* zinc-blende AsGa (F$\bar{4}$3m, No. 216), (Si$_\text{Ga}$ + O$_\text{As}$) complex, charge -1, spin 1/2, about Cs symmetry, nucleus: As with 4 Ga at 2.43 to 2.53 Å, 2.53 Å from the atom with the most spin, mean of 2 alike: DD-PBE0 on HSE06 geometries (remark: this charge is never the stable one) quadrupole coupling eQVzz/h of ⁷⁵As -37.8 MHz, net spin on the atom (in its Voronoi cell) 0.040 electrons